Rb3AgMg4Sb4 in I4mm; HSE; directionally averaged hole effective mass (harmonic mean) 0.290 m0
Cs₂TeN₂ in R3̄m; r²SCAN; directionally averaged hole effective mass (harmonic mean) 1.650 m0
CaSnTi2O6 in Amm2; DFT-LDA; directionally averaged hole effective mass (harmonic mean) 1.015 m0; isotropic shear modulus μ (Hill approximation) 50.45 GPa; Hill Young's modulus E_H 129.6 GPa; ν_H 0.284; polycrystalline longitudinal sound velocity 5.894 km/s
SnMgGe₂O₆ in R3; r²SCAN+rVV10 (remark: doubtful); directionally averaged hole effective mass (harmonic mean) 0.845 m0
AlCsSe₂ in Ama2; EV93 (remark: doubtful); directionally averaged hole effective mass (harmonic mean) 2.453 m0
ZnCa₂O₃ in Cc; r²SCAN+D4 (remark: doubtful); directionally averaged hole effective mass (harmonic mean) 3.510 m0
InSc₂La₂N₅ in R3m; r²SCAN+D3(BJ) (remark: doubtful); directionally averaged hole effective mass (harmonic mean) 0.877 m0
BaB₂SiSe₆ in P1; r²SCAN (remark: doubtful); directionally averaged hole effective mass (harmonic mean) 1.383 m0